First-principles data

compound & symmetry & case & method & remark & result \\
\hline
Ca3LuNP2 & Immm & - & TASK & - & directional harmonic mean hole mass ⟨1/mh*⟩⁻¹ 0.326 m_0 \\
trigonal PbInScCl₆ & P312, No. 149 & - & DFT (PBEsol) & doubtful & directional harmonic mean hole mass ⟨1/mh*⟩⁻¹ 1.651 m_0 \\
Rb2LiAuH6 & I4/mmm & - & r2SCAN meta-GGA & - & directional harmonic mean hole mass ⟨1/mh*⟩⁻¹ 0.875 m_0; modulus of rigidity (Hill average) 11.62 GPa; polycrystalline Young's modulus (Hill) 27.87 GPa; elastic modulus C11 31.48 GPa; elastic modulus C12 5.58 GPa \\
tetragonal InYOS₂ & P4/nmm, No. 129 & - & r2SCAN meta-GGA & doubtful & directional harmonic mean hole mass ⟨1/mh*⟩⁻¹ 0.765 m_0 \\
orthorhombic Ge₂H₆O₂S & Cmcm, No. 63 & uniaxial strain ∥ [010]: -0.75% & TPSS & doubtful & directional harmonic mean hole mass ⟨1/mh*⟩⁻¹ 1.619 m_0 \\
monoclinic C₄H₃N₃ & Pc, No. 7 & uniaxial strain ∥ [001]: +4.5% & HSE06+D3 & doubtful & directional harmonic mean hole mass ⟨1/mh*⟩⁻¹ 5.861 m_0 \\
monoclinic Nb₂FeS₆ & Cm, No. 8 & uniaxial strain ∥ [010]: -0.8% & r2SCAN+D3(BJ) & doubtful: two programs disagree under rVV10 & directional harmonic mean hole mass ⟨1/mh*⟩⁻¹ 3.347 m_0 \\
monoclinic Hg₃PI₃ & Pm, No. 6 & - & DFT (PBEsol) & - & directional harmonic mean hole mass ⟨1/mh*⟩⁻¹ 0.211 m_0; modulus of rigidity (Hill average) 6.13 GPa; polycrystalline Young's modulus (Hill) 16.40 GPa; Poisson's ratio (Voigt–Reuss–Hill average) 0.338; longitudinal wave velocity of the polycrystalline aggregate 1.916 km/s \\